With r2SCAN-D4/SMD//B3LYP-D4 with 12 explicit outer waters, we obtain for the aqueous equilibrium [Cu(H2O)6]²⁺ + CH5N ⇌ [Cu(CH5N)(H2O)5]²⁺ + H2O (ligand, in any protonation state: methylamine) (remark: the same calculation in ωB97M-V/SMD missed its lab check; the method's mean absolute error on like measurements is 1.9 log units) a log K for binding at 25 °C of 7.9. With r2SCAN with half a core hole, we obtain for an O atom (of a hydroxyl; neighbours In at 2.13 Å (which has 5 O), In at 2.19 Å (6 O); H at 0.979 Å; 0.98 Å from the defect) at interstitial H (charge +1; as a hydroxyl; nearest metals Zn at 2.3 Å, In at 2.5 Å, In at 2.6 Å, Ga at 2.8 Å and Zn at 3.0 Å) in amorphous InGaZnO₄ (a-InGaZnO₄) (remark: such values missed their lab check; a learned potential made the glass) a defect-induced shift of the same atom's O K-edge onset of 1.92 eV and a centre-of-gravity shift of the O K-edge absorption spectrum with respect to the same atom in the defect-free cell of 1.40 eV. With r2SCAN+rVV10//rev-vdW-DF2, we obtain for the surface reaction Rh(CH₂CHCHCH₂)_ads → Rh(CH₂CHCCH₂)_ads + H_ads on single-crystal Rh(111) (remark: the same calculation in rev-vdW-DF2 missed its lab check; the slab's lower magnetic state isn't used) an activation energy from the adsorbed reactant of 0.58 eV. Calculations on the reaction H2(g) + Cl* → H* + HCl(g) (exchange with a surface group; the two bonds swap partners) at a surface Si atom on Cl-covered Si0.75Ge0.25(001)-2×1, strained to the lattice of Si (−1.0%) (2.36 nm² cell) with rev-vdW-DF2//r2SCAN+rVV10 (remark: not checked against measurements; one random arrangement of the alloy) yield an Ea from the adsorbed state of 1.94 eV, a transition state energy with respect to the isolated reactants of 1.90 eV and a reverse barrier from the adsorbed products of 1.32 eV.